Calculated properties

cubic wolfram (W) [Im-3m, cubic], Ta replacing W at a ⟨100⟩ dislocation of edge character, b = ⟨100⟩, line direction ⟨011⟩, slip plane (011), defect spacing of 8.9 Å along the line by GGA-PBEsol => shortest interatomic distance to Ta at the core 2.82 Å, net charge of Ta at the dislocation core from Löwdin population analysis 0.13 e, lowest-energy site to core center distance 3.2 Å, excess Voronoi cell volume at its preferred segregation site in the solute-free core 18.6 %